compound  space group  case  theory  remark  result
rhombohedral B1 Pt4  R-3m, rhombohedral  (0001) slab, 15.8-Å-thick slab  GGA-PBEsol  -  electron work function 5.57 eV
Cd2GeAs4  Pnma  Mn substituting for Cd, 1 in 8  r²SCAN  -  lattice parameter a 7.259 angstrom; length of lattice vector b 7.472 angstrom; lattice constant c 12.65 angstrom; average distance from the dopant site to its 4 nearest neighbors 2.613 angstrom; change in average atomic volume -1.145 %
tetragonal Ga1 Mn2 Zn1  P4/mmm, tetragonal  aluminum dopant on a gallium site, 1 in every 8 substituted  BEEF-vdW  -  mean density of states in a window of roughly ±0.4 eV centred on E_F 0.606 states/eV per atom; spin polarization around the Fermi energy -38.80 %; total spin magnetic moment of the cell 44.28 μ_B; largest on-site spin moment 2.841 μ_B
V4Pd5  I4/mmm  -  GGA-PBEsol  without LO-TO splitting  highest-frequency Γ mode without LO–TO splitting 281 cm^-1
hexagonal Co2 Ni1 Pd1  P-6m2, hexagonal  gallium dopant on a nickel site, 25% Ga substitution  OFR2  -  mean density of states in a window of roughly ±0.4 eV centred on E_F 1.006 states/eV per atom; spin polarization around the Fermi energy -63.54 %; total spin magnetic moment of the cell 16.99 μ_B; largest on-site spin moment 1.850 μ_B
Ba3SrBi4O10  Pmc21  -  r²SCAN  -  E_form -2.13 eV atom⁻¹
monoclinic Cu2 In5 Sr1  C2/m, monoclinic  (001) slab, 12.1-Å-thick slab  DFT-LDA  -  electron work function 4.29 eV
orthorhombic B1 Rh6 Zn5  Immm, orthorhombic  (001) slab, 12.2-Å-thick slab  r²SCAN+SOC  -  mean density of states in a window of roughly ±0.2 eV centred on E_F 0.583 states/eV per atom
tetragonal Ag1 Au1 Cu1 Pd1  P4mm, tetragonal  (110) slab, 4.0-Å-thick slab  DFT-LDA  doubtful  mean density of states in a window of roughly ±0.2 eV centred on E_F 0.354 states/eV per atom
orthorhombic Al1 Cs1 H2  Cmcm, orthorhombic  -  PET-OMat-S+D3(BJ) (machine-learned potential)  -  G_H 8.18 GPa; isotropic Young's modulus in the Voigt–Reuss–Hill (VRH) scheme 21.16 GPa; ν_VRH 0.294; longitudinal sound velocity v_l (polycrystalline) 3.105 km/s; transverse sound velocity v_t of the polycrystalline aggregate 1.677 km/s; Debye temperature (elastic) 195.6 K
cubic Co1 In1 Rh1 Sc1  F-43m, cubic  (110) slab, 4.4-Å-thick slab  r²SCAN  -  theoretical bandgap 0.00 eV
orthorhombic Ge3 Si2 Sn1  Pmm2, orthorhombic  gallium dopant on a tin site (site 2 of 2), 1 in every 8 substituted  AM05  doubtful: it includes the strain energy of another functional's geometry  substitutional energy -0.16 eV
rhombohedral Cr1 In2 O6 Sc1  R3, rhombohedral  -  AK13  -  net magnetic moment μ 0.30 μB per atom
tetragonal Co1 Sn2  I4/mcm, tetragonal  titanium dopant on a tin site, 1 in every 16 substituted  optB88-vdW  doubtful: it includes the strain energy of another functional's geometry  substitutional energy -0.81 eV
orthorhombic As1 Co1 Ti1  Pnma, orthorhombic  (010) slab, 3.7-Å-thick slab  SevenNet-l3i5 (machine-learned potential)  -  specific surface energy 1.51 J/m²
monoclinic Al2 Sc3 Zn9  C2/m, monoclinic  neutral vacancy on the zinc sublattice (5-fold site), 28 atoms per supercell  TM  -  mean density of states in a window of roughly ±0.4 eV centred on E_F 0.513 states/eV per atom
Zn4STe3  P3m1  -  HSE  -  theoretical maximum bandgap in the neighbourhood of the Fermi energy 1.386 eV; theoretical ε(lowest unoccupied) − ε(highest occupied) 1.386 eV
rhombohedral Mg1 Te1  R-3m, rhombohedral  bismuth dopant on a magnesium site, 1 in every 14 substituted  r²SCAN+D3(BJ)  -  total spin magnetic moment of the cell 1 μ_B; largest on-site spin moment 0.401 μ_B
elpasolite K2NaCrF6  -  (110) slab, 11.7-Å-thick slab  HISS  doubtful: it includes the strain energy of another functional's geometry  specific surface energy 0.47 J/m²
monoclinic Ag4 Bi4 Ca3 Pb1  Cm, monoclinic  -  GGA-PBEsol  -  E_form -0.42 eV atom⁻¹
K3Na3Bi2  P3m1  -  GGA-PBEsol  without LO-TO splitting  highest-frequency Γ mode without LO–TO splitting 154 cm^-1
Ta  P63/mmc  -  rev-vdW-DF2  -  mean density of states in a window of roughly ±0.4 eV centred on E_F 0.747 states/eV per atom
cubic Al2 La1 Sc1  Fm-3m, cubic  titanium dopant on a scandium site, 1 in every 8 substituted  PBEsol+DMFT  -  largest screened d-shell local moment in the paramagnetic phase 0.517 μ_B; largest instantaneous d-shell magnetic moment 1.740 μ_B
La1 Pd2 Sb2 Zr1  -  (11-20) thin film, thickness t ≈ 9 Å (ordered-cell indices)  HSE  -  electron work function 3.65 eV